DFT results

| Compound | Case | Functional | Remark | Stable charge across the gap of monolayer MoS2 [e] |
|---|---|---|---|---|
| O vacancy near the a-Al₂O₃/monolayer-MoS₂ interface | at a depth of 4.4 Å in amorphous Al₂O₃ from interface 1, 3-fold coordinated by Al | HISS | one site in one model; shallow levels aren't counted; includes a wider rearrangement of the stack; a lower structure may be missing | 2 |